First-principles data

Cu (copper) (No. 225), brittle cleavage along a (111) sheet of Bi solutes occupying Cu lattice sites, 18.09 Bi atoms/nm² (1 per primitive in-plane cell), charge-neutral supercell, cleaved between atomic layers 2.06 Å apart by PBEsol on rescaled r²SCAN geometries (remark: not checked against measurements; the guests by themselves already part the crystal) → W$_{sep}$(with Bi) − W$_{sep}$(pure) per Bi atom for rigid cleavage -0.72 eV, rigid-block cohesive strength estimated at the separation of maximum traction in r2SCAN 7.97 GPa, estimated change in peak cohesive stress (σ$_{max}$ − σ$_{max}$,pure)/σ$_{max}$,pure at the r2SCAN peak-traction opening -66.3 %